Calculated properties

Calculations on the NiGeO3 (11-20) surface (R-3) (d_slab = 4.9 Å) with DFT-r2SCAN yield a surface energy γ of 1.62 J/m2.

Calculations on the IrRbTe2 (11-20) surface (R-3m) (d_slab = 6.2 Å) with PET-OMAD-S (machine-learned potential) yield a surface energy γ of 0.62 J/m2.

With HSE12s, we obtain for the (100) surface of Pd4Au3Sn (I4/mmm) (10.4 Å film) (remark: doubtful: it includes the strain energy of another functional's geometry) a surface energy γ of 1.08 J/m2.

With DFT-HSE06, we obtain for the ZnPdF6 (11-20) surface (R-3) (d_slab = 12.5 Å) a surface energy γ of 0.67 J/m2.